Relaxed structures from a DFT study of SiH3SiHSiH3 adsorbed on Ru/Si-terminated CsCl-type RuSi(110) precovered with 2.1 tmm per nm²

They can include metastable forms and reference structures, such as a clean host or a free molecule. Learned potentials proposed many of the starting structures, and made any amorphous part.

A slab (C8H19Ru32Si35), relaxed in rev-vdW-DF2 with the first 32 atoms held:
94
Lattice="10.1525 0 0 -3.3842 9.5719 0 0 0 25" pbc="T T F"
Ru 0.846 1.196 6
Si 3.384 1.196 6
Ru 5.922 1.196 6
Si 8.46 1.196 6
Si 0 3.59 6
Ru 2.538 3.59 6
Si 5.076 3.59 6
Ru 7.614 3.59 6
Ru -0.846 5.982 6
Si 1.692 5.982 6
Ru 4.23 5.982 6
Si 6.768 5.982 6
Si -1.692 8.375 6
Ru 0.846 8.375 6
Si 3.384 8.375 6
Ru 5.922 8.375 6
Si 0 0 8.072
Ru 2.538 0 8.072
Si 5.076 0 8.072
Ru 7.614 0 8.072
Ru -0.846 2.393 8.072
Si 1.692 2.393 8.072
Ru 4.23 2.393 8.072
Si 6.768 2.393 8.072
Si -1.692 4.786 8.072
Ru 0.846 4.786 8.072
Si 3.384 4.786 8.072
Ru 5.922 4.786 8.072
Ru -2.538 7.179 8.072
Si 0 7.179 8.072
Ru 2.538 7.179 8.072
Si 5.076 7.179 8.072
Ru 0.845 1.218 10.093
Ru 5.882 1.209 10.085
Si -0.012 3.575 10.146
Ru 2.518 3.613 10.132
Ru 7.635 3.602 10.083
Ru -0.814 5.971 10.138
Ru 4.248 5.973 10.115
Ru 5.954 8.345 10.099
Ru 0.828 8.39 10.12
Si 3.402 8.403 10.128
Si 3.377 1.183 10.208
Si 8.443 1.184 10.178
Si 5.099 3.55 10.22
Si 1.712 6.005 10.159
Si 6.761 5.975 10.208
Si -1.732 8.384 10.227
Si 3.397 4.785 12.13
Si -0.007 7.195 12.13
Ru 4.2 9.542 12.089
Si 1.714 2.334 12.155
Ru -0.847 2.419 12.211
Ru 4.194 2.376 12.218
Ru 5.904 4.712 12.213
Si 8.393 4.782 12.154
Ru 2.521 7.139 12.179
Si 5.072 7.139 12.244
Ru 7.625 7.127 12.231
Ru -0.913 9.534 12.228
Ru 0.864 4.763 12.332
Si 1.657 9.55 12.255
Si 10.016 0.028 12.648
Si 6.828 2.272 12.692
H 9.274 2.372 13.946
Si 1.592 6.201 14.206
Si 0.081 3.703 14.296
C 5.688 4.528 14.423
C -1.084 9.319 14.447
C 4.084 2.585 14.5
C -2.377 7.141 14.518
C 6.553 2.206 14.611
C 5.387 3.121 14.559
C -2.304 8.551 14.564
C 6.592 9.334 14.575
H 3.249 3.255 14.713
H 4.886 5.204 14.737
H -1.48 6.574 14.771
H 0.459 6.974 14.847
H -0.179 8.809 14.794
H 2.195 0.754 14.858
H 3.972 1.573 14.884
H 6.655 4.793 14.856
H 6.842 6.718 14.885
H 5.712 8.762 14.896
H 6.308 1.192 14.955
H -0.091 0.708 15.123
H 7.401 2.622 15.169
H 0.994 2.944 15.22
H -0.93 4.325 15.22
Si 2.468 5.74 16.349
H 3.567 4.745 16.511
H 2.96 7.063 16.854
H 1.324 5.32 17.22

A slab (C8H19Ru32Si35), relaxed in rev-vdW-DF2 with the first 32 atoms held:
94
Lattice="10.1525 0 0 -3.3842 9.5719 0 0 0 25" pbc="T T F"
Ru 0.846 1.196 6
Si 3.384 1.196 6
Ru 5.922 1.196 6
Si 8.46 1.196 6
Si 0 3.59 6
Ru 2.538 3.59 6
Si 5.076 3.59 6
Ru 7.614 3.59 6
Ru -0.846 5.982 6
Si 1.692 5.982 6
Ru 4.23 5.982 6
Si 6.768 5.982 6
Si -1.692 8.375 6
Ru 0.846 8.375 6
Si 3.384 8.375 6
Ru 5.922 8.375 6
Si 0 0 8.072
Ru 2.538 0 8.072
Si 5.076 0 8.072
Ru 7.614 0 8.072
Ru -0.846 2.393 8.072
Si 1.692 2.393 8.072
Ru 4.23 2.393 8.072
Si 6.768 2.393 8.072
Si -1.692 4.786 8.072
Ru 0.846 4.786 8.072
Si 3.384 4.786 8.072
Ru 5.922 4.786 8.072
Ru -2.538 7.179 8.072
Si 0 7.179 8.072
Ru 2.538 7.179 8.072
Si 5.076 7.179 8.072
Ru 0.845 1.218 10.093
Ru 5.882 1.209 10.085
Si -0.013 3.574 10.146
Ru 2.518 3.612 10.132
Ru 7.635 3.602 10.084
Ru -0.815 5.971 10.138
Ru 4.248 5.973 10.115
Ru 5.953 8.345 10.099
Ru 0.828 8.389 10.12
Si 3.402 8.403 10.128
Si 3.377 1.183 10.207
Si 8.443 1.184 10.178
Si 5.098 3.549 10.22
Si 1.711 6.004 10.159
Si 6.761 5.974 10.208
Si -1.733 8.383 10.227
Si 3.396 4.783 12.13
Si -0.007 7.194 12.13
Ru 4.199 9.542 12.089
Si 1.714 2.334 12.155
Ru -0.846 2.418 12.211
Ru 4.193 2.373 12.218
Ru 5.902 4.711 12.214
Si 8.392 4.781 12.155
Ru 2.521 7.138 12.18
Si 5.072 7.138 12.244
Ru 7.624 7.126 12.231
Ru -0.915 9.534 12.228
Ru 0.863 4.762 12.332
Si 1.657 9.549 12.255
Si 10.016 0.027 12.648
Si 6.829 2.273 12.693
H 9.276 2.372 13.947
Si 1.593 6.199 14.206
Si 0.081 3.703 14.297
C 5.676 4.527 14.423
C -1.086 9.318 14.447
C 4.087 2.572 14.499
C -2.377 7.139 14.519
C 6.557 2.21 14.613
C 5.386 3.118 14.56
C -2.306 8.549 14.564
C 6.59 9.331 14.575
H 3.246 3.233 14.717
H 4.869 5.197 14.734
H -1.477 6.574 14.77
H 0.463 6.975 14.849
H -0.181 8.809 14.793
H 2.192 0.753 14.859
H 3.983 1.557 14.88
H 6.64 4.799 14.861
H 6.843 6.715 14.886
H 5.71 8.758 14.895
H 6.319 1.197 14.961
H -0.095 0.704 15.123
H 7.404 2.634 15.167
H 0.996 2.945 15.221
H -0.929 4.325 15.221
Si 2.477 5.731 16.346
H 3.54 4.697 16.509
H 3.024 7.04 16.834
H 1.328 5.362 17.232

A slab (C8H19Ru32Si35), relaxed in rev-vdW-DF2 with the first 32 atoms held:
94
Lattice="10.1525 0 0 -3.3842 9.5719 0 0 0 25" pbc="T T F"
Ru 0.846 1.196 6
Si 3.384 1.196 6
Ru 5.922 1.196 6
Si 8.46 1.196 6
Si 0 3.59 6
Ru 2.538 3.59 6
Si 5.076 3.59 6
Ru 7.614 3.59 6
Ru -0.846 5.982 6
Si 1.692 5.982 6
Ru 4.23 5.982 6
Si 6.768 5.982 6
Si -1.692 8.375 6
Ru 0.846 8.375 6
Si 3.384 8.375 6
Ru 5.922 8.375 6
Si 0 0 8.072
Ru 2.538 0 8.072
Si 5.076 0 8.072
Ru 7.614 0 8.072
Ru -0.846 2.393 8.072
Si 1.692 2.393 8.072
Ru 4.23 2.393 8.072
Si 6.768 2.393 8.072
Si -1.692 4.786 8.072
Ru 0.846 4.786 8.072
Si 3.384 4.786 8.072
Ru 5.922 4.786 8.072
Ru -2.538 7.179 8.072
Si 0 7.179 8.072
Ru 2.538 7.179 8.072
Si 5.076 7.179 8.072
Ru 4.194 5.967 10.042
Ru 5.953 8.358 10.025
Ru 0.843 1.225 10.1
Ru 7.654 3.541 10.126
Ru 2.511 3.603 10.131
Ru -0.848 5.966 10.133
Si 1.691 5.992 10.126
Ru 0.807 8.372 10.088
Si 8.474 1.131 10.203
Si 3.389 1.189 10.24
Ru 5.879 1.195 10.164
Si -0.015 3.571 10.164
Si 5.088 3.612 10.177
Si 6.733 6.023 10.191
Si -1.735 8.406 10.235
Si 3.418 8.362 10.169
Si 1.666 2.384 12.117
Ru 5.931 4.848 12.099
Ru 2.476 7.078 12.135
Ru 4.31 9.442 12.12
Si 6.751 2.413 12.156
Si 3.461 4.816 12.18
Si 8.439 4.844 12.155
Ru -2.53 7.184 12.234
Si -0.046 7.278 12.172
Ru 2.563 0.068 12.258
Ru 9.274 2.362 12.3
Ru 4.197 2.497 12.252
Ru 0.81 4.739 12.314
Si 1.815 9.427 12.538
Si 4.949 7.093 12.832
Si 10.143 0.013 12.898
H 9.076 2.324 13.99
Si 1.478 6.222 14.169
Si -0.017 3.702 14.288
C 5.352 0.413 14.394
C 2.865 0.568 14.382
C 4.142 1.286 14.415
C 4.205 2.686 14.52
H 6.285 0.951 14.621
C 7.636 7.039 14.562
H 2.05 1.195 14.757
H 3.299 3.219 14.809
H 5.143 3.153 14.831
H 7.569 5.972 14.79
H 0.331 7.038 14.756
C 5.166 7.168 14.8
H -1.555 7.483 14.817
C 6.477 7.802 14.831
C 6.521 9.265 14.842
H -0.471 9.181 14.918
H 1.864 9.118 15.065
H 8.977 0.156 15.198
H 0.891 2.966 15.231
H -1.022 4.347 15.197
H 5.164 6.128 15.154
H 4.366 7.76 15.258
H 0.617 0.101 15.38
Si 2.304 5.715 16.319
H 3.536 4.874 16.402
H 2.6 7.035 16.965
H 1.229 5.058 17.127

A slab (C8H19Ru32Si35), relaxed in rev-vdW-DF2 with the first 32 atoms held:
94
Lattice="10.1525 0 0 -3.3842 9.5719 0 0 0 25" pbc="T T F"
Ru 0.846 1.196 6
Si 3.384 1.196 6
Ru 5.922 1.196 6
Si 8.46 1.196 6
Si 0 3.59 6
Ru 2.538 3.59 6
Si 5.076 3.59 6
Ru 7.614 3.59 6
Ru -0.846 5.982 6
Si 1.692 5.982 6
Ru 4.23 5.982 6
Si 6.768 5.982 6
Si -1.692 8.375 6
Ru 0.846 8.375 6
Si 3.384 8.375 6
Ru 5.922 8.375 6
Si 0 0 8.072
Ru 2.538 0 8.072
Si 5.076 0 8.072
Ru 7.614 0 8.072
Ru -0.846 2.393 8.072
Si 1.692 2.393 8.072
Ru 4.23 2.393 8.072
Si 6.768 2.393 8.072
Si -1.692 4.786 8.072
Ru 0.846 4.786 8.072
Si 3.384 4.786 8.072
Ru 5.922 4.786 8.072
Ru -2.538 7.179 8.072
Si 0 7.179 8.072
Ru 2.538 7.179 8.072
Si 5.076 7.179 8.072
Ru 5.966 1.181 10.015
Ru 0.851 1.201 10.114
Si 5.149 3.535 10.14
Ru 7.671 3.582 10.067
Ru -0.877 5.981 10.093
Ru 0.831 8.382 10.051
Ru 5.92 8.361 10.107
Si 3.437 1.145 10.168
Si 8.411 1.207 10.194
Si -0.004 3.605 10.157
Ru 2.516 3.629 10.166
Si 1.651 6.035 10.203
Ru 4.166 6.005 10.164
Si 6.77 5.976 10.158
Si 3.334 8.412 10.228
Si -1.645 8.35 10.273
Si 10.094 0.035 12.103
Si 1.777 2.344 12.118
Ru 4.352 2.26 12.08
Ru 5.988 4.732 12.083
Ru -0.837 2.414 12.221
Si 3.622 4.552 12.197
Si 8.429 4.866 12.172
Si 5.03 7.168 12.158
Ru 4.265 9.563 12.231
Ru 0.697 4.862 12.278
Ru 7.533 7.201 12.26
Ru 2.371 7.329 12.267
Ru -0.918 9.565 12.28
Si 6.795 2.453 12.765
Si -0.022 7.198 12.921
Si 1.546 9.549 12.938
H -0.686 2.152 13.912
Si 2.36 5.484 13.869
H 2.666 7.223 13.936
Si 0.168 3.59 14.22
C -1.564 9.45 14.421
C 7.191 7.351 14.545
C 7.74 0.024 14.571
H 0.897 0.447 14.592
C -1.721 8.013 14.606
H 6.289 7.943 14.695
H 8.716 0.449 14.811
C 6.614 0.848 14.824
C 6.686 2.304 14.758
C -0.466 7.232 14.792
C 5.277 0.26 14.875
H 7.14 6.324 14.915
H 4.243 8.547 14.854
H 2.644 0.305 15.002
H 7.611 2.748 15.143
H 1.206 2.881 15.052
H 5.798 2.811 15.153
H -0.659 6.228 15.189
H 4.535 0.93 15.327
H -0.778 4.133 15.26
H 0.249 7.761 15.434
H 1.883 8.845 15.352
Si 3.054 5.176 16.076
H 3.487 3.765 16.304
H 4.219 6.088 16.308
H 1.981 5.52 17.06

A slab (C8H19Ru32Si35), relaxed in rev-vdW-DF2 with the first 32 atoms held:
94
Lattice="10.1525 0 0 -3.3842 9.5719 0 0 0 25" pbc="T T F"
Ru 0.846 1.196 6
Si 3.384 1.196 6
Ru 5.922 1.196 6
Si 8.46 1.196 6
Si 0 3.59 6
Ru 2.538 3.59 6
Si 5.076 3.59 6
Ru 7.614 3.59 6
Ru -0.846 5.982 6
Si 1.692 5.982 6
Ru 4.23 5.982 6
Si 6.768 5.982 6
Si -1.692 8.375 6
Ru 0.846 8.375 6
Si 3.384 8.375 6
Ru 5.922 8.375 6
Si 0 0 8.072
Ru 2.538 0 8.072
Si 5.076 0 8.072
Ru 7.614 0 8.072
Ru -0.846 2.393 8.072
Si 1.692 2.393 8.072
Ru 4.23 2.393 8.072
Si 6.768 2.393 8.072
Si -1.692 4.786 8.072
Ru 0.846 4.786 8.072
Si 3.384 4.786 8.072
Ru 5.922 4.786 8.072
Ru -2.538 7.179 8.072
Si 0 7.179 8.072
Ru 2.538 7.179 8.072
Si 5.076 7.179 8.072
Ru 0.826 1.206 10.135
Ru 5.911 1.217 10.098
Si 8.456 1.164 10.144
Si 0.029 3.587 10.14
Ru 2.536 3.568 10.078
Ru 7.63 3.578 10.13
Ru -0.804 5.951 10.132
Ru 4.236 6.01 10.122
Ru 0.835 8.389 10.096
Ru 5.934 8.368 10.123
Si 3.405 1.213 10.186
Si 5.053 3.654 10.233
Si 1.732 5.976 10.213
Si 6.773 6.021 10.209
Si 3.346 8.34 10.195
Si -1.675 8.389 10.184
Si 6.766 2.386 12.129
Si 8.422 4.749 12.134
Ru 7.645 0.029 12.159
Ru 2.582 0.062 12.186
Si 5.121 0.117 12.193
Si 1.8 2.368 12.15
Ru 4.296 2.487 12.229
Ru 0.892 4.678 12.231
Ru 5.959 4.849 12.238
Ru 2.392 7.226 12.236
Ru -2.485 7.253 12.165
Si -3.342 9.567 12.176
Ru 9.287 2.375 12.324
Si -0.068 7.045 12.276
Si 5.042 7.191 12.261
Si 3.34 4.998 12.811
H 0.853 4.77 13.965
Si 8.303 1.115 14.216
C -0.924 7.007 14.2
Si 0.062 3.314 14.294
C 4.594 2.712 14.424
H -1.932 7.408 14.424
C -0.281 9.369 14.395
C 6.216 4.653 14.528
C 1.501 7.598 14.531
C 0.128 8.003 14.476
C 4.909 4.122 14.578
H -0.783 6.014 14.628
H 3.851 0.511 14.732
H 5.392 2.037 14.749
H 7.048 3.972 14.716
C 3.729 5.014 14.698
H 2.104 0.009 14.794
H 3.626 2.459 14.871
H 6.356 5.67 14.905
H 1.684 6.575 14.863
H 2.21 8.335 14.923
H 3.98 6.029 15.035
H 7.338 1.9 15.071
H 1.161 2.652 15.078
H -0.788 3.979 15.343
H 2.936 4.575 15.321
H 6.969 8.512 15.528
Si 5.947 9.51 15.968
H 4.841 8.739 16.628
H -0.188 0.807 17.011

A slab (C8H19Ru32Si35), relaxed in rev-vdW-DF2 with the first 32 atoms held:
94
Lattice="10.1525 0 0 -3.3842 9.5719 0 0 0 25" pbc="T T F"
Ru 0.846 1.196 6
Si 3.384 1.196 6
Ru 5.922 1.196 6
Si 8.46 1.196 6
Si 0 3.59 6
Ru 2.538 3.59 6
Si 5.076 3.59 6
Ru 7.614 3.59 6
Ru -0.846 5.982 6
Si 1.692 5.982 6
Ru 4.23 5.982 6
Si 6.768 5.982 6
Si -1.692 8.375 6
Ru 0.846 8.375 6
Si 3.384 8.375 6
Ru 5.922 8.375 6
Si 0 0 8.072
Ru 2.538 0 8.072
Si 5.076 0 8.072
Ru 7.614 0 8.072
Ru -0.846 2.393 8.072
Si 1.692 2.393 8.072
Ru 4.23 2.393 8.072
Si 6.768 2.393 8.072
Si -1.692 4.786 8.072
Ru 0.846 4.786 8.072
Si 3.384 4.786 8.072
Ru 5.922 4.786 8.072
Ru -2.538 7.179 8.072
Si 0 7.179 8.072
Ru 2.538 7.179 8.072
Si 5.076 7.179 8.072
Ru 7.626 3.573 10.05
Ru 0.859 1.184 10.125
Ru 5.902 1.185 10.108
Ru 2.513 3.588 10.135
Ru -0.844 5.99 10.059
Ru 4.218 6.015 10.106
Ru 0.868 8.385 10.113
Ru 5.928 8.368 10.103
Si 3.392 1.181 10.16
Si 8.413 1.229 10.25
Si -0.072 3.629 10.237
Si 5.17 3.57 10.156
Si 1.609 6.01 10.181
Si 6.839 5.978 10.211
Si -1.655 8.322 10.219
Si 3.391 8.388 10.18
Si 3.411 4.793 11.964
Si 1.605 2.449 12.131
Si -3.35 9.545 12.097
Si 1.747 9.566 12.149
Ru 2.59 0.008 12.245
Ru 5.935 4.746 12.177
Si 5.068 7.148 12.209
Ru 7.575 7.21 12.244
Ru 4.251 9.506 12.228
Ru 9.295 2.339 12.252
Ru 4.23 2.407 12.289
Ru 0.75 4.861 12.27
Ru 2.507 7.126 12.291
Si 6.753 2.526 12.903
Si 8.423 4.705 12.949
Si -0.003 7.26 12.916
H 2.228 0.145 13.925
H 2.488 7.376 13.936
H 1.06 4.598 13.991
Si 4.527 4.125 14.053
Si 2.484 5.496 14.118
Si 3.302 1.43 14.246
C 9.438 1.759 14.425
C 4.511 9.341 14.517
H 0.126 1.081 14.615
C 8.134 1.154 14.59
C 7.34 7.358 14.596
H 5.345 8.669 14.701
C 6.97 2.066 14.759
C -1.668 6.587 14.825
H 6.379 6.884 14.808
H -2.749 8.425 14.816
C -1.762 5.119 14.874
C -0.325 7.193 14.851
H 3.547 8.987 14.885
H -0.584 2.706 14.958
H 2.27 2.136 15.086
H 6.095 1.536 15.153
H -0.316 8.216 15.245
H 4.154 0.721 15.263
H 7.424 4.8 15.281
H 7.215 2.91 15.413
H -0.928 4.661 15.421
H 0.389 6.574 15.403
H 4.812 3.773 15.494
H 2.256 5.854 15.56

A slab (C8H12Ru32Si32), relaxed in rev-vdW-DF2 with the first 32 atoms held:
84
Lattice="10.1525 0 0 -3.3842 9.5719 0 0 0 25" pbc="T T F"
Ru 0.846 1.196 6
Si 3.384 1.196 6
Ru 5.922 1.196 6
Si 8.46 1.196 6
Si 0 3.59 6
Ru 2.538 3.59 6
Si 5.076 3.59 6
Ru 7.614 3.59 6
Ru -0.846 5.982 6
Si 1.692 5.982 6
Ru 4.23 5.982 6
Si 6.768 5.982 6
Si -1.692 8.375 6
Ru 0.846 8.375 6
Si 3.384 8.375 6
Ru 5.922 8.375 6
Si 0 0 8.072
Ru 2.538 0 8.072
Si 5.076 0 8.072
Ru 7.614 0 8.072
Ru -0.846 2.393 8.072
Si 1.692 2.393 8.072
Ru 4.23 2.393 8.072
Si 6.768 2.393 8.072
Si -1.692 4.786 8.072
Ru 0.846 4.786 8.072
Si 3.384 4.786 8.072
Ru 5.922 4.786 8.072
Ru -2.538 7.179 8.072
Si 0 7.179 8.072
Ru 2.538 7.179 8.072
Si 5.076 7.179 8.072
Ru 7.64 3.567 10.046
Ru -0.878 6.016 10.039
Ru 0.816 1.22 10.091
Ru 5.94 1.158 10.081
Ru 2.522 3.601 10.079
Ru 4.247 5.966 10.082
Ru 0.871 8.382 10.056
Ru 5.913 8.375 10.101
Si 3.406 1.202 10.152
Si -0.029 3.627 10.209
Si 5.121 3.574 10.189
Si 6.803 5.949 10.213
Si 1.652 5.991 10.178
Si -1.649 8.364 10.199
Si 3.369 8.362 10.181
Si 8.43 1.233 10.261
Ru 2.602 0.02 12.097
Ru 4.204 2.415 12.11
Ru 0.774 4.835 12.119
Ru 5.984 4.757 12.14
Ru 2.544 7.135 12.113
Si -3.338 9.565 12.099
Si 5.091 0.018 12.217
Si 3.381 4.774 12.228
Si 5.066 7.163 12.177
Ru 7.584 7.234 12.215
Ru 4.212 9.548 12.218
Ru -0.831 2.348 12.26
Si 1.695 2.417 12.255
Si 0.044 7.203 12.688
Si 6.665 2.461 12.775
Si 8.473 4.732 12.83
C 9.274 1.81 14.434
C -2.615 7.414 14.501
C 4.432 9.338 14.488
C 7.974 1.17 14.559
H -0.038 1.147 14.674
C 6.782 2.049 14.672
C -1.464 6.617 14.735
C -0.128 7.193 14.697
H -2.515 8.475 14.748
H 5.315 8.731 14.694
C -1.581 5.159 14.782
H 6.586 6.969 14.806
H 3.493 8.914 14.851
H 5.877 1.519 14.997
H -0.8 2.753 14.98
H -0.073 8.247 15
H 7.625 4.83 15.233
H 0.654 6.582 15.161
H 6.956 2.931 15.3
H -0.721 4.68 15.265
